Simulation summary

crystal  space group  system  method  remark  result  expt.
Cr1 Mo3 O12  Pm  -  rVV10  -  average electron effective mass 1.61 mₑ  -
Al2 Ge1 O7 Si1  Cm  -  MACE-MPA-0+D3(BJ) (machine-learned potential)  without LO-TO splitting  highest-frequency Γ mode without LO–TO splitting 1098 cm-1  -
Hf3 O8 Sn1  Amm2  -  DFT (PBEsol)  -  average electron effective mass 0.52 mₑ  -
MoReS4  P-6m2  on the lattice of MoReSe4  DFT (PBE)  -  average DOS within approximately ±0.2 eV of the Fermi level 0.471 states/eV per atom  -
K2AuF5  Cmcm  -  PBE+D3(BJ)  doubtful  average electron effective mass 6.30 mₑ  -
FeS  Pnma  -  DFT (PBE)  -  formation energy from the elements -0.28 eV per atom  FeS (α, P-62c): formation enthalpy = -23.9 kcal/mol (298 K)
N4 Sn2 Zr1  R3m  -  rev-vdW-DF2  doubtful: it includes the strain energy of another functional's geometry  formation energy from the elements -0.33 eV per atom  -
ordered Ga0.25Al0.75As  Cm  -  DFT (PBEsol)  -  static dielectric constant κ 12.5  -
GaAlN2  P4/mmm  -1.6% biaxial strain in the (001) plane  DFT (PBEsol)  -  strain energy per atom 6.459 meV atom⁻¹; mean in-plane stress σ_∥ (positive = tensile) -7.463 GPa  -
Cu1 N4 Sc2 Si1  P-6m2  -  SCAN  -  average DOS within approximately ±0.2 eV of the Fermi level 0.475 states/eV per atom  -
Bi2 Mn1 Sr1  I-4m2  -  B3LYP  doubtful: the step to a band edge, which was taken from another method's bands, may not hold here  calculated minimum direct band gap 1.010 eV  -
dhcp Al  -  -  DFT (PBEsol)  -  average DOS within approximately ±0.2 eV of the Fermi level 0.405 states/eV per atom  -